Computed values

r2SCAN on HSE06 geometries gives Hf on Al's site next to Hf on Al's site in wurtzite AlN [P63mc] (charge +1, spin 1/2, about Cs symmetry, nucleus: Al with 4 N at 1.88 to 1.90 Å, 5.34 Å from the atom with the most spin) (remark: the isotropic part lacks core polarization) a ²⁷Al isotropic hyperfine coupling constant of 13.4 MHz and a ²⁷Al anisotropic hyperfine constant b (A∥ = a + 2b) of 0.82 MHz.